DFT results

compound & space group & case & method & result \\
\hline
ThCuPO & P4/nmm & (100) surface, 3.9 Å film & r2SCAN & average nearest-neighbor distance 2.289 Å; slab thickness between the outermost nuclei 2.462 Å; shortest interatomic distance 2.285 Å \\
PdRuF6 & R-3 & (10-10) surface, 7.2 Å film & PBEsol & average nearest-neighbor distance 1.899 Å; slab thickness between the outermost nuclei 6.572 Å; shortest interatomic distance 1.825 Å \\
tetragonal Pt & I4/mmm & (110)-oriented surface, 11.9 Å film & r2SCAN & average nearest-neighbor distance 2.712 Å; slab thickness between the outermost nuclei 9.510 Å; shortest interatomic distance 2.711 Å \\
orthorhombic MoV$_{11}$ & Immm & (001)-oriented surface, 12.6 Å film & r2SCAN & average nearest-neighbor distance 2.516 Å; slab thickness between the outermost nuclei 10.51 Å; shortest interatomic distance 2.466 Å \\
tetragonal ULi$_4$O$_5$ & I4/m & (110)-oriented surface, 9.5 Å film & HSE06 & average nearest-neighbor distance 1.957 Å; slab thickness between the outermost nuclei 8.085 Å; shortest interatomic distance 1.855 Å \\
hexagonal Ni$_5$Co & P$\bar{6}$m2 & (11$\bar{2}$0)-oriented surface, 4.9 Å film & PBEsol & average nearest-neighbor distance 2.369 Å; slab thickness between the outermost nuclei 3.502 Å; shortest interatomic distance 2.342 Å \\
K2NiF4-type RuSr$_2$O$_4$ & - & (100)-oriented surface, 7.7 Å film & r2SCAN & average nearest-neighbor distance 2.112 Å; slab thickness between the outermost nuclei 6.225 Å; shortest interatomic distance 1.887 Å \\
Nb2Ir2In & P4/mbm & (100) surface, 11.5 Å film & r2SCAN & average nearest-neighbor distance 2.711 Å; slab thickness between the outermost nuclei 9.767 Å; shortest interatomic distance 2.625 Å \\
tetragonal GaCo$_4$Mn$_3$ & I4/mmm & (100)-oriented surface, 6.0 Å film & r2SCAN & average nearest-neighbor distance 2.435 Å; slab thickness between the outermost nuclei 4.193 Å; shortest interatomic distance 2.409 Å \\
monoclinic Cu$_4$Au$_2$Pt$_3$ & C2/m & (100)-oriented surface, 8.0 Å film & r2SCAN & average nearest-neighbor distance 2.597 Å; slab thickness between the outermost nuclei 6.624 Å; shortest interatomic distance 2.573 Å \\
orthorhombic AgIrMoW & Pmm2 & (010)-oriented surface, 15.7 Å film & r2SCAN & average nearest-neighbor distance 2.672 Å; slab thickness between the outermost nuclei 13.85 Å; shortest interatomic distance 2.549 Å \\
Sr2GaSbP & P21/m & (100) surface, 7.0 Å film & r2SCAN & average nearest-neighbor distance 2.671 Å; slab thickness between the outermost nuclei 4.984 Å; shortest interatomic distance 2.297 Å \\
Co5Pt6Ni & Immm & (001) surface, 5.6 Å film & PBEsol & average nearest-neighbor distance 2.583 Å; slab thickness between the outermost nuclei 3.725 Å; shortest interatomic distance 2.560 Å \\
rhombohedral Hf$_6$NO & R$\bar{3}$ & (10$\bar{1}$0)-oriented surface, 8.0 Å film & r2SCAN & average nearest-neighbor distance 2.172 Å; slab thickness between the outermost nuclei 6.312 Å; shortest interatomic distance 2.054 Å \\
tetragonal YSi$_2$ & - & (110)-oriented surface, 13.8 Å film & r2SCAN & average nearest-neighbor distance 2.573 Å; slab thickness between the outermost nuclei 12.78 Å; shortest interatomic distance 2.349 Å \\
Sr$_4$Sb$_2$N & - & (100) slab, about 10 Å thick (on the ordered crystal's own axes), with Bi for the outermost Sb & PBEsol & average nearest-neighbor distance 2.797 Å; thickness excluding van der Waals radii 7.989 Å; distance from a substituted site to the nearest host atom in the film 3.359 Å \\
scheelite-type MoEuO$_4$ & - & (001)-oriented surface, 5.8 Å film & PBEsol & average nearest-neighbor distance 1.883 Å; slab thickness between the outermost nuclei 4.666 Å; shortest interatomic distance 1.759 Å \\
Zn$_2$CuRu & - & (110) slab, about 8 Å thick, with Pd for the outermost Cu & PBEsol & average nearest-neighbor distance 2.530 Å; thickness excluding van der Waals radii 6.653 Å; distance from a substituted site to the nearest host atom in the film 2.595 Å \\
Al$_5$Ni & - & (110) slab, about 8 Å thick, with Co for the outermost Al & PBEsol & average nearest-neighbor distance 2.308 Å; thickness excluding van der Waals radii 5.573 Å; distance from a substituted site to the nearest host atom in the film 2.267 Å \\
UCoAl & P-62m & (10-10) surface, 5.6 Å film & PBEsol & average nearest-neighbor distance 2.487 Å; slab thickness between the outermost nuclei 4.420 Å; shortest interatomic distance 2.401 Å \\
trigonal Ga$_2$Au$_2$MgSr & P$\bar{3}$m1 & (10$\bar{1}$0)-oriented surface, 11.6 Å film & r2SCAN & average nearest-neighbor distance 2.730 Å; slab thickness between the outermost nuclei 10.48 Å; shortest interatomic distance 2.494 Å \\
MnAu2Zn & Fm-3m & (110) surface, 8.9 Å film & r2SCAN & average nearest-neighbor distance 2.725 Å; slab thickness between the outermost nuclei 6.807 Å; shortest interatomic distance 2.698 Å \\
HoSF & P4/nmm & (100) surface, 5.6 Å film & PBEsol & average nearest-neighbor distance 2.425 Å; slab thickness between the outermost nuclei 5.757 Å; shortest interatomic distance 2.190 Å \\
tetragonal Ge$_2$C & I4$_1$/amd & (110)-oriented surface, 3.7 Å film & r2SCAN & average nearest-neighbor distance 1.927 Å; slab thickness between the outermost nuclei 2.217 Å; shortest interatomic distance 1.847 Å \\